Computed values

Formula; Space group; System; Theory; Result
AlB2-type VB₂; P6/mmm, no. 191; Ta(V), on 1 of 8 sublattice sites; HSE; density of states N(E) averaged over approximately EF ± 0.4 eV 0.287 states/eV per atom
Bi₂RhY; P4/nmm, no. 129; neutral V(Y), 32-atom host supercell; r2SCAN+SOC; density of states N(E) averaged over approximately EF ± 0.4 eV 0.650 states/eV per atom
Ni₃Ir₂Ru₅; P3m1, no. 156; Mo(Ru) (site 5 of 5), 20% Mo-doped; vdW-DF2; "density of states N(E) averaged over approximately EF ± 0.4 eV 1.164 states/eV per atom; spin polarization P close to the Fermi level -22.34 %; total spin moment per cell 1.649 Bohr magnetons; maximum atom-resolved spin moment 0.602 Bohr magnetons"
Au₅Ba₂As₃; P4̄m2, no. 115; neutral V(Au) (site 4 of 4), 30-atom host supercell; HSEsol; density of states N(E) averaged over approximately EF ± 0.4 eV 0.221 states/eV per atom
ordered SnMoS₃.₅Te₀.₅; Cm, no. 8; Nb(Mo), on 1 of 6 sublattice sites; HSE; density of states N(E) averaged over approximately EF ± 0.4 eV 0.199 states/eV per atom
Sc2Fe3Ir; R-3m; -; HSE; "density of states N(E) averaged over approximately EF ± 0.4 eV 0.293 states/eV per atom; spin polarization P close to the Fermi level -6.20 %; maximum atom-resolved spin moment 3.071 Bohr magnetons"
MoW₃Ta₃; R3m, no. 160; neutral V(Mo), 28-atom host supercell; SCAN+rVV10; density of states N(E) averaged over approximately EF ± 0.4 eV 0.702 states/eV per atom
Ca2Mg3Ag; P63/mmc; -; r2SCAN+SOC; density of states N(E) averaged over approximately EF ± 0.4 eV 0.584 states/eV per atom
PdCo₈S₈; I4/mmm, no. 139; -; BEEF-vdW; density of states N(E) averaged over approximately EF ± 0.4 eV 0.517 states/eV per atom
Cr₃MoV₄; Pmmm, no. 47; neutral Vac(Cr) (14-fold site), 32-atom host supercell; HSE; density of states N(E) averaged over approximately EF ± 0.4 eV 0.764 states/eV per atom
GaFe₄Ge₃; R3, no. 146; Si(Ge), on 1 of 12 sublattice sites; GGA-PBEsol; "density of states N(E) averaged over approximately EF ± 0.4 eV 0.851 states/eV per atom; spin polarization P close to the Fermi level -52.03 %; total spin moment per cell 20.26 Bohr magnetons; maximum atom-resolved spin moment 1.440 Bohr magnetons"
Mg15Y; P-6m2; Zn substituting for Mg (site 5 of 5), 1 in 30; r2SCAN+SOC; density of states N(E) averaged over approximately EF ± 0.4 eV 0.443 states/eV per atom
Al₆Ga₂Ru; P31m, no. 157; neutral Nᵢ, 27-atom host supercell; HSE; density of states N(E) averaged over approximately EF ± 0.4 eV 0.228 states/eV per atom
Mg5Y; R32; neutral Mg vacancy (next to 9 Mg and 3 Y), 24-atom cell; DFT-LDA; density of states N(E) averaged over approximately EF ± 0.4 eV 0.676 states/eV per atom
Pd23SiIn8; I-4m2; -; optB88-vdW; density of states N(E) averaged over approximately EF ± 0.4 eV 0.433 states/eV per atom
TaMoS4; R3m; Bi substituting for Ta, 1 in 4; DFT-LDA; density of states N(E) averaged over approximately EF ± 0.4 eV 0.229 states/eV per atom